First-principles data

Task: estimate the rev-vdW-DF2 result for the band of the symmetric Si-Cl stretch of Cl bonded to Si (mixed with the Si-Si stretch of SiH bonded to two Cl and Si; one mode per cell) at the reacting site after the step SiH2Cl2(g) → SiHCl2* + H* (at the two atoms of one dimer (bare Si and bare Si)) on bare silicon (001) surface with a 2×1 reconstruction (cell area 2.4 nm²) (remark: not checked against measurements; the product may have lower forms).
Answer: infrared intensity (per cell, field normal to the surface) 21 km/mol